We ran r2SCAN+SOC on a (010)-oriented surface of UReB4 [Cmmm, orthorhombic] (9.3 Å thick film) and found that its work function is 3.18 eV.